Computed values

[r2SCAN+rVV10] amorphous Si36O75H6 cell representing SiO2 with one OH per six silicon atoms, reaction Si-O + HF → Si-F + H-O of one molecule with one Si-O bond, at one 1.61 Å bond picked for a low transition state, with the attacked Si bonded to 4 O, and the leaving O to 2 Si at an angle of 130° to the bond, with the molecule beside it, before it reacts (remark: the glass is a bond-switching model): QTAIM charge of the attacked Si center = 3.26 e, Bader charge on the leaving O atom = -1.63 e, Bader charge q of the F from the incoming molecule = -0.80 e, transferred-H Bader charge = 0.76 e
[r2SCAN-D4//ωB97X-D3(BJ)] capture of a free electron by vapor-phase SiF3(OSiH3) with dissociation to SiF3⁻ + SiH3O (remark: not checked against measurements): Eth (thermochemical, 0 K) = 3.70 eV
[rev-vdW-DF2//r2SCAN+rVV10] copper (111) surface, bare before adsorption, with 13.7 × 10¹⁴ S atoms/cm² adsorbed, reaction 1/2 S2(g) → S(surface), 0.66 nm² cell (remark: r2SCAN+rVV10 missed its lab check; a rebuilt layer, which a real surface needn't reach): integral reaction energy at this coverage, averaged from zero coverage = -1.49 eV, incremental reaction energy, averaged from 9.1 per nm² up to this coverage = -1.16 eV
[HSE06] V_N near the Si2N2O/Si(001) interface, 0.7 Å into the amorphous Si2N2O from interface 2, at a site bonded to 3 Si (remark: one site in one model; the defect moves or rebonds away from this site): total spin magnetic moment (q = -1) = 0.00 Bohr magnetons, smallest Si-Si interatomic distance across the vacant site (charge state -1) = 3.04 Å